Calculated properties

Crystal & Space group & Method & Calculated E_g^dir [eV] \\
\hline
Pt3Ti3Ge2Si & No. 119 & HSE06 & 1.862 \\